Calculated properties

According to LDA+SOC, a slab model of the (100) surface of Mg2LaZn2 (thickness ≈ 9 Å, indices referred to the ordered cell, Sc substituted for the outermost La) has a work function of 3.75 eV.
At the BEEF-vdW level, the (11-20) surface of ScS in P63/mmc (7.2 Å film) shows a work function of 3.35 eV.
At the SOGGA level, a ZrNiAuAl(11-20) slab in P-3m1 (10.6 Å slab) shows a work function of 4.37 eV.
According to SOGGA, a Ti2Ni3Cu3(10-10) slab in R32 (7.8 Å slab) has a work function of 4.37 eV.